Calculated properties

a-InGaZnO₄ (cooling rate 270 K/ps), In atom (bonded to 6 O; 3.39 Å from the defect) at interstitial H (charge -1; as a hydroxyl; nearest metals Zn at 2.6 Å, In at 2.6 Å, In at 2.7 Å, Ga at 3.0 Å and In at 3.4 Å) by r²SCAN (remark: not checked against measurements; a learned potential made the glass; metals trap two of the electrons, and in HSE06 such forms are almost never as stable as charge +1; without the cell's charged background, about 0.2 eV higher per unit of positive charge; with the core hole its sign may differ) => initial-state In 1s core-level shift (CLS) from the mean In binding energy in the defect-free film -0.47 eV, initial-state indium 1s core-electron binding energy minus that of the same atom without the defect 0.20 eV